A (010) surface slab of PbTe (about 8 Å thick, with Se for the outermost Te) was studied in HSEsol, where its E_vac − E_VBM equals 5.20 eV.